Simulation summary

isolated neutral As–I atom pair, lowest electronic state found, head-on collision, by centre-of-mass energy
functional: scalar-relativistic PBE0
remark: not checked against measurements
r_min(E = 1000 eV): 0.669 Å
r_min(E = 3000 eV): 0.4718 Å

elementary step BHBr* + * → BH* + Br* on Mo(110)
functional: harmonic transition-state theory on r²SCAN+rVV10//rev-vdW-DF2
remark: the same calculation in rev-vdW-DF2 missed its lab check on barriers
log10 of the forward rate constant in s⁻¹ at 200 °C: 11.7
log10 of the forward rate constant in s⁻¹ at 300 °C: 11.8
log10 of the forward rate constant in s⁻¹ at 400 °C: 11.9
log10 of the reverse reaction rate per site in s⁻¹ at unit coverages and 300 °C: 2.9

gaseous RhBr, name: rhodium monobromide
functional: ωB97M-V//ωB97X-D3(BJ)
Br 4p contribution to the hole orbital after ionisation without geometry relaxation: 68 %
Rh 4d contribution to the hole orbital after ionisation without geometry relaxation: 30 %
rms radius of the hole orbital for vertical ionization: 1.7 Å

monoclinic HfO2 in P21/c, Fe on Hf's site, charge -1, spin 5/2, about C1 symmetry, nucleus: Hf with 7 O at 2.02 to 2.26 Å, 3.81 Å from the atom with the most spin
functional: PBEsol on HSE06 geometries
spin density integrated over the atom's Voronoi cell: 0.013 electrons

Si(001)-2×1 surface with a single subsurface Ge atom beneath the reactive site, otherwise clean, reaction SiH2* → SiH* + H* (decomposition of an adsorbed fragment; the group's H moves to a surface Si atom that is two bonds from its site) bridging the two atoms of one dimer (Si and Si), 2.36 nm² cell
functional: rev-vdW-DF2//r²SCAN+rVV10
remark: r2SCAN+rVV10 missed its lab check on barriers; the path was followed in a higher electronic state
activation energy: 0.98 eV
Ea,rev: 0.82 eV

clean W(110) surface, reaction [CH3O3S]* + MoCl5 → Cl* + [CH3O3S]MoCl4* at a full inhibitor layer of methanesulfonic acid (bound by MeSO3H → CH3SO3* + ½ H2; 6.1 per nm²), 1.48 nm² cell, gas at 10 Pa
functional: transition-state theory on rev-vdW-DF2//r²SCAN+rVV10
remark: not checked against measurements; each molecule is taken to wait as the bound ion; from a constrained structure, not a true saddle; with estimated vibrations
log10 of the reactive sticking probability at 400 °C: -28.7

diamond (carbon), substitutional gallium atom, charge -1
functional: r2SCAN meta-GGA
d(Ga–C) for the 4 closest C atoms: 1.78 Å
Ga–C bond-stretching stiffness for each of the 4 C atoms closest to Ga: 26.1 eV/Å²

N(CH₃)₃ adsorbed on Rh(111) already carrying 9.9 AlCl adsorbates per square nanometre, 1.01 nm² cell
functional: optB88-vdW//rev-vdW-DF2
remark: the same calculation in rev-vdW-DF2 missed its lab check on clean surfaces; it binds differently on the clean surface
adsorption energy difference from the bare surface (positive if weaker): 0.89 eV

gaseous Hf(NMe2)2(OH), name: bis(dimethylamido)(hydroxo)hafnium
functional: ωB97M-V//ωB97X-D3(BJ)
cation relaxation energy (E_relaxed − E_neutral geometry): -0.25 eV
energy change of the anion on relaxation from the neutral geometry: -0.11 eV

non-crystalline In–Ga–Zn oxide with [In]:[Ga]:[Zn] = 1:2:1, Ga atom (bonded to 4 O; 3.56 Å from the defect) at interstitial H (charge -1; as a hydroxyl; nearest metals Zn at 2.3 Å, Zn at 2.4 Å, Ga at 2.5 Å, In at 2.7 Å and In at 3.0 Å)
functional: LAK on r²SCAN geometries
remark: such values missed their lab check; a learned potential made the glass; metals trap two of the electrons, and in HSE06 such forms are almost never as stable as charge +1
C_Q (e²qQ/h) of ⁷¹Ga: -9.2 MHz

(0001)-oriented α-Al₂O₃ with its surface hydroxylated to 15.3 bridging OH per nm², C atom (bonded to 3 H and O; one of 4 alike) of intact adsorbed Hf(OMe)4, coverage 0.73 per nm²
functional: PBEsol ΔSCF on r²SCAN+rVV10 geometries
remark: not checked against measurements
C 1s XPS chemical shift from C bound to 3 H and one O in gas-phase hafnium(IV) methoxide: -2.04 eV

non-crystalline In–Ga–Zn oxide with [In]:[Ga]:[Zn] = 3:1:1, O atom (bonded to 1 In and 2 Ga; 3.19 Å from the defect) at an O vacancy holding one H (charge -1; as H on metal; the missing O was bonded to 3 In and 1 Ga; nearest metals Ga at 1.7 Å, In at 2.4 Å, In at 2.6 Å, In at 2.9 Å and In at 3.4 Å)
functional: r2SCAN meta-GGA
remark: such values missed their lab check; a learned potential made the glass; it may ionize in a larger cell; metals trap two of the electrons, and in HSE06 such forms are almost never as stable as charge +1; includes a lasting rearrangement of the glass
¹⁷O QCC (C_Q): 5.01 MHz
quadrupole asymmetry parameter η: 0.43